First-principles data

a free-standing (111) film of 6 cation layers cut from polar orthorhombic (Pca21) ZrO2, polar axis c, 1×2 cell, with 2 × (OH⁻ added on the positive face and H⁺ added on the negative face), doped with 2 La for Zr and 1 O vacancy per 92 Å² cell, dopants in the middle layers | r²SCAN+rVV10 (remark: not checked against measurements) | energy of solution of lanthanum from hexagonal La₂O₃, forming monoclinic ZrO₂ 0.607 eV per La
unsupported (101) nanosheet comprising 6 cationic layers of t-Hf₀.₅Zr₀.₅O₂ (P42/nmc), indexed on a 3.6 × 3.6 × 5.2 Å cell, Hf and Zr in alternate planes, with 2 H2O taken up on each face, doped with 1 La for Hf and 1 interstitial H per 45 Å² cell, dopants in the outermost cation layer at the face with the higher vacuum level before doping | r²SCAN+rVV10 (remark: not checked against measurements) | E_sol vs. La₂O₃ (hexagonal, consumed), H₂O (consumed) and HfO₂ (monoclinic, released) -1.746 eV per La